When Al on Hf's site next to interstitial H in monoclinic HfO2 (space group P21/c) (charge -1, spin 1/2, about C1 symmetry, nucleus: H with 1 O at 0.97 Å and 1 Hf at 2.56 Å, part of the defect, 2.56 Å from the atom with the most spin) is calculated with r2SCAN on HSE06 geometries (remark: this charge is never the stable one), the ¹H isotropic hyperfine coupling constant is 2.51 MHz, the T(¹H) (A∥ = A_iso + 2T) is 1.73 MHz and the Voronoi spin population of the atom is 0.006 electrons.
We ran PBEsol on HSE06 geometries on the Mg-H pair (Mg_Si–H_i) in 4H-silicon carbide (4H polytype, charge +1, spin 1, on the quasi-cubic site of Si, about Cs symmetry, nucleus: H with 1 C at 1.09 Å, part of the defect, 4.47 Å from the atom with the most spin) and found that its ¹H isotropic hyperfine coupling constant is -1.25 MHz, its T(¹H) (A∥ = A_iso + 2T) is 0.67 MHz and its Voronoi spin population of the atom is 0.001 electrons.